Simulation summary

rubidium niobium sulfide (RbNbS3) (Cmc21) by Meep, on r2SCAN with the gap of HSE06 -> wire-grid PER at 365 nm 12.4 dB, transmission of the wire grid at 365 nm 76 %
Ge1 Pd5 Sb1 (P4/mmm) by Meep, on r2SCAN -> wire-grid PER at 365 nm 22.2 dB, transmission of the wire grid at 365 nm 65 %
intermetallic Y3Mg2Zn9 (Immm) by Meep, on r2SCAN+rVV10 -> wire-grid PER at 365 nm 24.4 dB, transmission of the wire grid at 365 nm 66 %
CaLa2In3 (P4/mmm) by Meep, on r2SCAN -> wire-grid PER at 365 nm 22.6 dB, transmission of the wire grid at 365 nm 66 %
copper gallium oxide (CuGa2O4) (I41/amd) by Meep, on r2SCAN+U with the gap of HSE06 -> wire-grid PER at 365 nm 3.0 dB, transmission of the wire grid at 365 nm 88 %
spinel ZnCr2O4 by Meep, on r2SCAN with the gap of HSE06 -> wire-grid PER at 365 nm 0.0 dB, transmission of the wire grid at 365 nm 96 %
Co3PtTe8 (C2/m) by Meep, on r2SCAN+rVV10 -> wire-grid PER at 365 nm 25.1 dB, transmission of the wire grid at 365 nm 65 %
intermetallic VPd6Al (P4/mmm) by Meep, on r2SCAN -> wire-grid PER at 365 nm 28.6 dB, transmission of the wire grid at 365 nm 69 %